DFT results

Compound & Symmetry & Case & Method & Remark & Result \\
\hline
Al(C$_2$H$_5$) on Al/Sc-terminated Al$_3$Sc(111) at an initial Al adatom coverage of 13.8 × 10¹⁴ cm⁻² & - & 1.16 nm² cell & optB88-vdW//rev-vdW-DF2 & the same calculation in rev-vdW-DF2 missed its lab check on clean surfaces & E$_f$ [reference phases: Al(s), CH$_4$(g), H$_2$(g)] 0.89 eV; change in adsorption energy relative to the clean surface (positive = weaker binding) 0.23 eV \\
the gas-phase dissociation TiF(NH3) → Ti(NH3) + F & - & - & r2SCAN-D4//ωB97X-D3(BJ) & not checked against measurements; a ground state's spin is unsure & bond dissociation energy at 0 K 6.61 eV \\
amorphous In-Ga-Zn oxide (In:Ga:Zn = 4:1:1) & - & O atom (bonded to 2 In and 1 Ga; 2.43 Å from the defect) at an O vacancy (charge +2; the missing O was bonded to 3 In and 1 Ga; nearest metals In at 2.2 Å, In at 2.4 Å, Ga at 2.6 Å, In at 2.8 Å and In at 3.8 Å) & DFT (r2SCAN) & not checked against measurements; a learned potential made the glass; without the cell's charged background, about 0.2 eV higher per unit of positive charge; with the core hole its sign may differ & initial-state contribution to the O 1s binding energy shift from the average over O atoms in the defect-free film 0.58 eV; O 1s binding energy shift in the initial-state approximation, relative to the same atom without the defect 0.41 eV \\
hydroxylated m-HfO$_2$(-111) (2.3 terminal OH and 2.3 μ-OH per nm²) & - & band of the antisymmetric W-F stretch of F bonded to W (one mode per cell) at the reacting site after the step O-H* + WF6 → O-WF5* + HF, 1.3 nm² cell & r2SCAN+rVV10 & the product may have lower forms & bond length averaged over the stretching bonds 1.852 Å; Cartesian interatomic force constant along the bond 26.1 eV/Å² \\
one Cs atom on free-standing monolayer 1T-PtS2 with one S vacancy in the upper face & - & where it lands from below & r2SCAN+rVV10 & this method missed its lab check & height relative to the layer mid-plane (negative below) -3.91 Å \\
surface reaction Si(CH$_3$)$_3$(OC(CH$_3$)(CHC(CH$_3$)(O)))(ads) → acac(ads) + Si(CH$_3$)$_3$(ads) on Mo(110) & - & acac: acetylacetonate & harmonic transition-state theory on optB88-vdW//rev-vdW-DF2 & the same calculation in rev-vdW-DF2 missed its lab check on barriers; it probably has a faster way to split & log10 k$_{fwd}$ (s⁻¹) at 200 °C 4.6; log10 k$_{fwd}$ (s⁻¹) at 300 °C 5.8; log10 k$_{fwd}$ (s⁻¹) at 400 °C 6.7; log10 of the backward rate constant in site⁻¹ s⁻¹ at 300 °C and unit coverages 1.5; log10 of the reaction probability per incident gas molecule at 300 °C 0.0 \\
amorphous indium gallium zinc oxide with an atomic ratio of In:Ga:Zn = 2:3:1 & - & Ga atom (bonded to 4 O; 3.71 Å from the defect) at an O vacancy holding one H (charge +1; as H on metal; the missing O was bonded to 1 In, 2 Ga and 1 Zn; nearest metals Ga at 2.0 Å, Ga at 2.2 Å, Zn at 2.2 Å, In at 2.6 Å and Ga at 2.9 Å) & LAK on r2SCAN geometries & such values missed their lab check; a learned potential made the glass; includes a lasting rearrangement of the glass; the sign means little, as η is near 1 & ⁷¹Ga NMR quadrupolar coupling parameter C_Q 7.5 MHz \\
gas-phase dissociation AlH(vinyl)⁻ → AlH⁻ + C2H3 & - & - & ωB97M-V//ωB97X-D3(BJ) & not checked against measurements & ΔE of dissociation at 0 K 3.27 eV \\
otherwise H-covered Si(001)-2×1 & - & band of the symmetric Si-H stretch of SiH3 bonded to Si (one mode per cell) at the reacting site after the step Si2H6(g) → SiH3* + SiH3* (at neighbouring atoms of two dimers in one row (bare Si and bare Ge)), 2.4 nm² cell & DFT (PBEsol) & not checked against measurements; the product may have lower forms; rough, from few k-points & in-plane IR intensity per cell (x + y) 45 km/mol \\
amorphous SiO$_2$ surface with Si-CH$_3$ species at an areal density of 4.1 nm⁻² & - & C atom (in C4H10Al; bonded to 3 H and C; one of 2 alike) of reacted AlEt3 (split into C4H10Al (on O) and C2H5 (on Si)), coverage 0.69 per nm² & HSE06 ΔSCF on r2SCAN+rVV10 geometries & its lab check passed, but had no case like this; one small patch, and a learned potential made the glass; other products may be lower & binding energy E$_b$ of the carbon 1s level with respect to the vacuum level of the surface without adsorbates (calibrated to one measured line) 290.22 eV \\
MgSiO$_3$ (amorphous) & - & reaction Mg-O + H2O → Mg-OH + H-O of one molecule with one Mg-O bond, mean over 2 typical bonds & r2SCAN on r2SCAN+rVV10 geometries & barely checked against measurements; a learned potential made the glass; probably about 0.2 eV too low, to judge by coupled cluster on molecules; the search is unsure in glasses with a metal; many such bonds gave no path; the molecule may have easier ways to react; at some sites the attacked bond doesn't fully break; at some sites the product is barely a minimum & ΔE‡ (relative to the separated gas molecule and glass) 0.90 eV \\
F interstitial in amorphous InGaZnO$_4$ (cooling rate 3 K/ps) & - & charge -1, as a fluoride ion, with F bonded to In at 2.15 Å, In at 2.24 Å, In at 2.29 Å & DFT (r2SCAN) & a learned potential made the glass & highest harmonic LVM wavenumber of the defect in a rigid host 415 cm-1; AIM charge q(F) of that atom -0.80 e \\
hydroxylated monoclinic ZrO2(-111), with 4.5 bridging OH per nm² & - & reaction [C4H9S]* + Ru(tmm)(CO)3 → [C4H9S]Ru(tmm)(CO)2* + CO (Ru(tmm)(CO)3 = tricarbonyl(trimethylenemethane)ruthenium) at a full inhibitor layer of butanethiol (bound by BuSH + OH* → C4H9S* + H2O; 3.0 per nm²), 1.33 nm² cell, gas at 10 Pa & transition-state theory on rev-vdW-DF2//r2SCAN+rVV10 & not checked against measurements; an unconfirmed saddle; with estimated vibrations & activation energy for reaction out of the adsorbed state from the Arrhenius equation at 250 °C 1.69 eV; lg(k/s⁻¹) for the reaction starting from the adsorbed state, 250 °C -3.3; log10 of the back-reaction rate constant in s⁻¹ at 250 °C 7.1; log10 of the reactive uptake coefficient at 250 °C -15.9 \\
hexagonal elemental ruthenium & P6$_3$/mmc & free-standing (11-20) nanofilm (thickness 0.68 nm), 5 atomic layers & PBEsol on rescaled r2SCAN geometries & functionals differ widely on its moments & max. site magnetic moment 0.00 μ_B \\
atomic S adsorbed on bare cubic TaN(100), distorted & - & coverage 0.65 per nm² & RPBE & the thin slab distorts; the surface is metastable, as it has a lower form & shortest adsorbate–surface S–Ta distance 2.19 Å \\
β-trisilicon tetranitride & - & $\mathrm{Si_{i}}$ defect, net spin 1 μB at charge -1 and 0 μB at charge -2 & DD-r2SCAN & such values missed their lab check & E$_{em}$^vert (e⁻ capture, initial q = -1) 0.69 eV; E$_{abs}$ for electron photoemission to the conduction band from q = -2 (vertical) 3.31 eV; vertical emission energy for radiative capture of a hole by the defect in charge state -2 3.65 eV; vertical valence-band-to-defect transition energy, initial charge -1 6.26 eV \\
CoCp(CO)2 adsorbed on Si0.5Ge0.5(100)-(2×1), with one H on each dimer atom & - & coverage 0.82 per nm², intact & r2SCAN+rVV10 & one random arrangement of the alloy & smallest interatomic distance between non-bonded adsorbate Co and surface H atoms 3.15 Å; largest-magnitude change in Co-C bond length on adsorption (signed) 0.017 Å; largest change in C–C bond distance upon adsorption 0.011 Å \\
cubic gallium monoarsenide & F-43m & Si_As at the As core of the vacancy-type Frank partial dislocation, Burgers vector 1/3⟨111⟩, line along ⟨110⟩, fault plane (111), lowest core structure found, one defect per 16.0 Å of line & DFT (r2SCAN) & this method missed its lab check in Si; includes the potential of a charged line, which depends on the cell & E$_b$ to the dislocation (E$_b$ > 0 attractive), E$_F$ − E$_{VBM}$ = 0.09 eV 0.88 eV; E$_b$ to the dislocation (E$_b$ > 0 attractive), E$_F$ − E$_{VBM}$ = 0.85 eV 0.55 eV \\
gas-phase dissociative electron attachment e⁻ + InMe2(OPh) → InMe(OPh) + CH3⁻ & - & - & B2GP-PLYP-D3(BJ)//ωB97X-D3(BJ) & not checked against measurements & thermochemical threshold at 0 K 2.65 eV \\
w-Al$_{0.75}$Sc$_{0.25}$N:(Ti,C) with Ti substituting 8.33% of cations and C substituting 8.33% of anions & - & stress-free, one quasi-random Al32Sc12Ti4C4N44 cell & DFT (LDA) & the same calculation in r2SCAN+rVV10 missed its lab check & high-frequency relative permittivity ε$_∞$ perpendicular to c 5.82; electronic dielectric constant along [0001] 6.35 \\
amorphous In-Ga-Zn oxide (In:Ga:Zn = 5:1:3) & - & O atom (bonded to 2 In and 1 Ga; 3.68 Å from the defect) at an O vacancy (charge 0; the missing O was bonded to 2 In, 1 Ga and 1 Zn; nearest metals Ga at 1.7 Å, Zn at 1.7 Å, In at 2.5 Å, In at 3.0 Å and Ga at 3.5 Å) & DFT (r2SCAN) & not checked against measurements; a learned potential made the glass; with the core hole its sign may differ & initial-state contribution to the O 1s binding energy shift from the average over O atoms in the defect-free film -0.08 eV; O 1s binding energy shift in the initial-state approximation, relative to the same atom without the defect -0.05 eV \\
zinc-blende BP & F-43m & interstitial Cu & DFT (r2SCAN) & - & net atomic charge of Cu from Bader analysis, defect charge state +1 0.45 e \\
gaseous Al(dmpd)(CH3)2 & - & dmpd: 2,4-dimethylpentadienyl & ωB97X-D3(BJ) & - & dipole moment 2.05 D \\
(10-10) surface of AlN with one NH$_2$ group bonded to each outermost aluminum and one hydrogen atom to each outermost nitrogen & - & loss peak (mostly the symmetric N-H stretch of weakly hydrogen-bonded NH2 bonded to Al) in the infrared difference spectrum (after less before, reacting groups only, field normal to the surface, 20 cm-1 line width) of the step N-H* + HfCl4 → N-HfCl3* + HCl, 0.9 nm² cell & r2SCAN+rVV10 & not checked against measurements; noisy force constants; the product may have lower forms & integrated IR intensity of a single line as high as the loss peak, per cell 1.2 km/mol \\